First-principles data

titanium tantalum niobium selenide (Ti2TaNbSe8) in Cm by DFT-PBEsol → volumetric mass density 5.866 g/cm³, mean NN distance 2.484 Å, cell length a 15.12 Å, unit cell dimension b 5.074 Å, lattice parameter c 7.818 Å, β (conventional cell) 109.1 °
Ti4TaAl5 in P4/mmm, (110) surface, 4.0 Å film by HISS → calculated electronic band gap 0.0 eV
CaZnSn intermetallic in P63mc, (10-10) facet, thickness t = 12.0 Å by DFT-PBEsol → work function φ 4.2 eV
InSb2S4F, Ge_Sb defect (5-fold site) in a sheet, 1/8 substitution by EV93 (remark: doubtful) → ionization energy 5.1 eV
copper selenophosphate in P-43m, Sb_Se defect, 1/16 substitution by DFT-PBEsol → mean density of states in a window of roughly ±0.4 eV centred on EF 0.395 states/eV per atom
Cr3HfTi2N6 in P3m1, Ni substituting for Cr (site 1 of 3), 1 in 12 by hybrid DFT (HSE06) → energy of substitution 1.0 eV
cobalt hafnium silicide (Co2HfSi2) in I4/mmm, Li_Hf defect, 1/5 substitution by DFT (r2SCAN) → mean density of states in a window of roughly ±0.4 eV centred on EF 0.431 states/eV per atom
aluminum gallium telluride (Al3GaTe10) in P1 by r2SCAN+D3(BJ) → enthalpy of formation -0.4 eV per atom